O vacancy with 2 N in place of 2 O beside it near the interface of amorphous SiO2 on β-Ga2O3(-201), 1.0 Å inside β-phase Ga2O3 from interface #1 | HISS (remark: one site in one model; a metastable level in HSE06; the defect moves or rebonds away from this site; includes a wider rearrangement of the stack; the same calculation in HSE06 missed its lab check) | transition level above valence band of β-Ga2O3 (+2/+1) 2.49 eV